Computed values

rhenium silicide (Re2Si3) (#139), (112) face | r2SCAN | E_vac − EF: 5.1 eV
15R-SiC | the study of doping limits (r2SCAN, against HSE06's band edges) | p-type pinning level E_pin − E_VBM: -0.60 eV | n-type doping limit below the CBM: -1.61 eV
tungsten rhenium silicide (W5ReSi12) (#67), (001) face | the study of adsorption in HSE06+D4 (starting from r2SCAN's structures) | energy of adsorption of hydrogen from D4-corrected HSE06: -0.84 eV | energy of adsorption of chlorine from D4-corrected HSE06: -1.02 eV | HSE06+D4 adsorption energy difference (H minus Cl): 0.18 eV
NaLa7Ni8O16(O2)8 (#2) | r2SCAN+U (remark: the magnetic order is undecided) | total magnetic moment per atom: 0.0 Bohr magnetons per atom